[DD-PBE0] O-site N dopant in amorphous InGaZnO (In/Ga/Zn = 5/1/6), site: O, original first shell: 3 Zn at 1.94/1.97/2.03 Å + 1 In at 2.10 Å (remark: a learned potential made the glass; not checked against measurements, and a related check on crystals missed; one site in one model): reaction energy of filling the O vacancy (negative if favourable) (from ½N2, charge 0 when empty and -1 when filled, Fermi level at the conduction band minimum) = 0.84 eV, reaction energy of filling the O vacancy (negative if favourable) (from ½N2, charge +2 when empty and -1 when filled, Fermi level at the conduction band minimum) = 0.84 eV
[DFT (PBEsol)] perovskite-type BaTiO3 in which zirconium replaces 5 of the titanium atoms in 8 formula units, one quasi-random cell, stress-free, space group Pm, pseudocubic axes a ≤ b ≤ c, single domain at 0 K and fixed strain (remark: the same calculation in r2SCAN+rVV10 missed its lab check; functionals give different space groups; the cell is polar, so this may be a frozen ferroelectric's response): mean static permittivity = 85.3, static permittivity along a = 110, static permittivity along b = 72.4, static permittivity along c = 74.0
[DFT (r2SCAN)] low-density amorphous InGaZnO4 (5.24 g/cm³), Ga atom (bonded to 4 O; 3.68 Å from the defect) at interstitial H (charge -1; as H on metal; nearest metals Zn at 1.6 Å, Zn at 1.8 Å, Zn at 3.3 Å, Ga at 3.4 Å and Ga at 3.7 Å) (remark: not checked against measurements; a learned potential made the glass; usually not the lowest form at this charge; without the cell's charged background, about 0.2 eV higher per unit of positive charge; with the core hole its sign may differ): initial-state Ga 1s binding-energy shift (relative to its element's mean in the defect-free film) = 0.05 eV, initial-state Ga 1s binding-energy shift (relative to the same atom without the defect) = 0.13 eV
[hybrid DFT (HSE06)] gallium nitride (GaN), nitrogen-site fluorine (F_N), charge state 0, optimized geometry with off-center F, similar to an interstitial-vacancy complex: distance from F to Ga (the nearest Ga among the neighbors of F and of its starting site) = 1.92 Å, distance from F to Ga (the 2nd nearest Ga among the neighbors of F and of its starting site) = 2.00 Å, distance from F to Ga (the 3rd nearest Ga among the neighbors of F and of its starting site) = 2.19 Å, distance from F to N (the nearest N among the neighbors of F and of its starting site) = 2.53 Å, distance from F to N (the 2nd nearest N among the neighbors of F and of its starting site) = 2.57 Å, distance from F to Ga (the 4th nearest Ga among the neighbors of F and of its starting site) = 2.83 Å
[PBEsol on HSE06 geometries] monoclinic HfO2 in P21/c, interstitial F next to interstitial H, charge -1, spin 1/2, about C1 symmetry, nucleus: Hf with 7 O at 2.08 to 2.27 Å and 1 H at 2.42 Å, with the most spin (remark: this charge is never the stable one): net spin on the atom (in its Voronoi cell) = 0.254 electrons
[r2SCAN + Landauer transport] Mn solute at the (10-11)[1-210] STGB in hcp Ru, solute in place of Ru, solute density per area 7.6 nm⁻² (remark: this method missed its lab check on pure metals' clean boundaries; the functionals differ widely on the added resistance; what a magnetic solute adds depends strongly on the functional; the functionals differ on the solute's moment; may not be converged): specific resistance added to the clean boundary's = 0.203 fΩ m², specific resistance = 0.488 fΩ m², mean electron reflection probability = 44.2 %, Landauer conductance per area = 0.9059 ×10¹⁵ S/m²
[harmonic transition-state theory on RPBE//rev-vdW-DF2] the reaction N2* → 2 N* on Si-terminated CoSi2(111) (remark: the surface itself rearranges; a much lower path may exist): log10 of the forward rate constant in s⁻¹ (200 °C) = -22.0, log10 of the forward rate constant in s⁻¹ (300 °C) = -16.6, log10 of the forward rate constant in s⁻¹ (400 °C) = -12.8, log10 of the backward rate constant in s⁻¹ (300 °C, per site at unit coverages) = 3.8, log10 of the reaction probability per collision from the gas (300 °C) = -30.1
[detailed balance with unit sticking on optB88-vdW//rev-vdW-DF2] cyclo[C(CCH2)CHCHCHCH] adsorbate on the Ni-terminated δ-Ni2Si(100) facet (axes b < a < c) (remark: the same calculation in rev-vdW-DF2 missed its lab check on binding energies): log10 of the desorption rate constant in s⁻¹ (200 °C) = -10.2, log10 of the desorption rate constant in s⁻¹ (300 °C) = -5.1, log10 of the desorption rate constant in s⁻¹ (400 °C) = -1.6
[rev-vdW-DF2] MoO2Cl2* → MoO2Cl* + Cl* on Mo(110) already carrying 10.7 × 10¹⁴ O adatoms/cm², A = 1.12 nm² (remark: this method missed its lab check on clean surfaces' barriers; the layer rearranges into a higher form than its reference, and a lower one may exist; an adsorbed state may be short-lived; it may split as it lands; the layer has a lower arrangement that the search missed; the barrier may be far too high, as the path may not begin at the reactant's lowest pose; no saddle was found on the path): energy of the proposed path's top above the adsorbed reactant = 0.83 eV
[rev-vdW-DF2//r2SCAN+rVV10] pristine MgO(100) after adsorption of 0.7 HCl/nm², reaction HCl(g) → HCl(surface, split or whole), cell area 1.41 nm² (remark: not checked against measurements): mean reaction energy (from zero up to this coverage) = -1.15 eV
[r2SCAN+rVV10] Co(MeCp)2 adsorbed on hydroxylated α-Al2O3(0001), with 15.3 bridging OH per nm², coverage 0.73 per nm², intact: deformation energy of the surface = 0.02 eV, deformation energy of the adsorbate = 0.02 eV, interaction energy of the deformed adsorbate and surface = -0.85 eV, nonlocal dispersion term of the adsorption energy = -0.49 eV
[rev-vdW-DF2 with HSE06 band edges] cubic boron nitride, zinc interstitial defect (Zn_i), each chemical potential set to the energy per atom of the pure element (remark: a lower state may be missing; not checked against measurements): formation energy with Fermi level in mid gap = 14.85 eV, most stable charge with Fermi level in mid gap = 2 e
[optB88-vdW//rev-vdW-DF2] SiF2N(CH3)2(ads) → N(CH3)2(ads) + SiF2(ads) on PtSi(011) with Si termination, axes b < a < c (remark: not checked against measurements): reaction energy (each species adsorbed separately) = 0.22 eV
[DFT (r2SCAN)] cubic cadmium telluride (CdTe) in No. 216, stretched along [100], otherwise unconstrained: transverse strain (along [010], at 15% tensile strain) = -5.3 %, transverse strain (along [010], at 17.5% tensile strain) = -6.0 %, transverse strain (along [010], at 20% tensile strain) = -6.6 %, transverse strain (along [010], at 22.5% tensile strain) = -7.2 %, transverse strain (along [010], at 25% tensile strain) = -7.7 %, transverse strain (along [010], at 27.5% tensile strain) = -8.2 %
[r2SCAN ΔSCF on r2SCAN+rVV10 geometries] gaseous trichloro(propyl)silane (Si(nPr)Cl3), Cl atom (bonded to Si; one of 3 alike), isolated molecule: core-level Cl 2p3/2 binding energy (from the vacuum level, calibrated to one measured line) = 206.15 eV, core-level Cl 2p3/2 binding-energy shift (relative to Cl bonded to H in gaseous HCl) = -1.24 eV, initial-state part of the Cl 2p3/2 shift (relative to Cl bonded to H in gaseous HCl) = -0.05 eV, final-state (screening) part of the Cl 2p3/2 shift (relative to Cl bonded to H in gaseous HCl) = -1.19 eV
[r2SCAN-D4//ωB97X-D3(BJ)] gaseous FSO3H, name: fluorosulfonic acid (remark: not checked against measurements): adiabatic electron affinity (the anion is in loosely held pieces) = 2.26 eV, anion vertical detachment energy (the anion is in loosely held pieces) = 4.29 eV
[r2SCAN-D4/SMD//B3LYP-D4 with 12 explicit outer waters] aqueous equilibrium [La(H2O)9]³⁺ + C6H5O7³⁻ ⇌ [La(C6H5O7)(H2O)6] + 3 H2O, ligand, in any protonation state: citrate (remark: the same calculation in ωB97M-V/SMD missed its lab check; the method's mean absolute error on like measurements is 1.9 log units): log10 of the binding constant at 25 °C = 11.5
[a collision-limit estimate on CCSD(T)//PBE0-D3(BJ)] gas-phase reaction [LaF3]2 → 2 LaF3 (remark: not checked against measurements): log10 of an upper bound on the high-pressure rate constant in s⁻¹ (200 °C) = -6.6, log10 of an upper bound on the high-pressure rate constant in s⁻¹ (300 °C) = -2.2, log10 of an upper bound on the high-pressure rate constant in s⁻¹ (400 °C) = 0.9
[r2SCAN+rVV10] lone Co ad-atom on Os(0001) (remark: this method missed its lab check on barriers): hopping diffusion barrier in the easiest direction = 0.259 eV
[ωB97M-V//ωB97X-D3(BJ)] gaseous ReOF2⁻, anion of: difluorooxorhenium (remark: a ground state's spin is unsure): ground-state spin multiplicity = 3
[scalar-relativistic ωB97M-V] neutral Ti atom interacting with a neutral Pt atom in vacuum, b = 0 trajectory on the lowest electronic state found, as a function of relative translational energy (remark: not checked against measurements): distance of closest approach (at 300 eV) = 0.854 Å, distance of closest approach (at 1000 eV) = 0.637 Å, distance of closest approach (at 3000 eV) = 0.4545 Å
[ωB97M-V//ωB97X-D3(BJ)] Br atom loss from gaseous SiClBr2 to form SiClBr (remark: not checked against measurements): bond dissociation energy at 0 K = 1.97 eV
[hybrid DFT (HSE06)] wz-AlN with Sc on 50% of all cation sites, added plane by plane to adjacent (0001) layers, relaxed lattice, Al24Sc24N48 simulation cell, single ferroelectric domain: piezoelectric constant e33 = 1.73 C/m², piezoelectric constant e31 = -0.54 C/m², piezoelectric constant e15 = -0.31 C/m², piezoelectric constant e31,f of a clamped film = -1.54 C/m²
[optB86b-vdW] bilayer of WSSe (Se-W-S from the bottom) on MoSSe (Se-Mo-S from the bottom) in AbA BcB stacking, site order bottom to top, uppercase = anion, coherently strained layers (remark: not checked against measurements; sensitive to the choice of valence shells): interlayer spacing between the facing atomic planes = 3.138 Å
[ωB97M-V//PBE0-D3(BJ)] gaseous Co(acac)(C4H6), C4H6: butadiene, acac: acetylacetonato (remark: spin-contaminated; a ground state's spin is unsure): ground-state spin multiplicity = 3
[LAK on r2SCAN geometries] amorphous In-Ga-Zn-O (In:Ga:Zn = 3:2:1), O atom (bonded to 3 In and 1 Zn at 2.02 to 2.34 Å), defect-free, melt-quenched sample 1 (remark: such values missed their lab check; a learned potential made the glass): quadrupole coupling C_Q of ¹⁷O = 3.17 MHz
[DFT (r2SCAN)] Ge (Fd-3m) with Si on 0.463% of the Ge sites (2.0×10²⁰ cm⁻³), periodic array of neutral dopants, at the undoped r2SCAN lattice, no spin-orbit coupling, conduction band edge taken at L (remark: not checked against measurements): shift of the valence band edge on doping (aligned at the host's cores) = -0.003 eV, spectral weight kept by the valence band edge = 100 %, share of the valence band edge on Si = 0.3 %, shift of the conduction band edge on doping (aligned at the host's cores) = 0.001 eV, spectral weight kept by the conduction band edge = 100 %, share of the conduction band edge on Si = 0.4 %
[ωB97M-V//ωB97X-D3(BJ)] an intermediate of the gas-phase ligand exchange ScBr3 + AlCl3 → ScBr2Cl + AlBrCl2, singlet, with both the old and the new bonds (remark: not checked against measurements): enthalpy at 298 K relative to the separated reactants = -156.9 kJ/mol
[optB88-vdW//rev-vdW-DF2] the reaction IrH(PF3)2* → Ir(PF3)2* + H* on Al/Ir-terminated IrAl(110) (remark: this method puts whole depositions too far uphill): reaction energy (each species adsorbed separately) = -0.35 eV
[B2GP-PLYP-D3(BJ)//ωB97X-D3(BJ)] gas-phase ion-pair formation e⁻ + InBr3(py) → InBr2(py)⁺ + Br⁻ + e⁻, py: pyridine (remark: not checked against measurements): thermochemical threshold energy at 0 K = 6.55 eV
[hybrid DFT (HSE06)] O substituting for N in a TiN(111)/monoclinic HfO2(001)/TiN(111) stack, N = 6.3×10¹³ cm⁻², inside the electrode at 3.5 Å from interface 1, first shell of 6 Ti (remark: one site in one model; only its sign was checked against measurements): shift of the electron barrier (positive if the effective work function rises) = -0.01 eV
[r2SCAN on r2SCAN+rVV10 geometries] amorphous TiO2, reaction Ti-O + HF → Ti-F + H-O of one molecule with one Ti-O bond, at one 1.88 Å bond picked for a low transition state, with the attacked Ti bonded to 6 O, and the leaving O to 3 Ti at angles of 94° and 131° to the bond (remark: not checked against measurements; a learned potential made the glass; the search is unsure in glasses with a metal): energy of the molecule beside the bond before it reacts (relative to the free gas and the empty glass) = -0.20 eV